transition-state theory on ωB97M-V//r²SCAN+rVV10 gives tetraisopropoxohafnium adsorbed on model SiOCH: methylated a-SiO2, 2.8 Si-CH3 nm⁻², 1.4 OH nm⁻² (in-plane cell area 1.45 nm²) (remark: not checked against measurements; one patch of a glass that a learned potential made; the slab may have a lower form) an activation energy for molecular desorption from the Arrhenius equation at 250 °C of 1.43 eV, a log10(k_des/s⁻¹) for molecular desorption at 150 °C of 4.9, a log10(k_des/s⁻¹) for molecular desorption at 250 °C of 8.2, a log10(k_des/s⁻¹) for molecular desorption at 350 °C of 10.4 and a log10(k_des/s⁻¹) for molecular desorption at 450 °C of 12.0.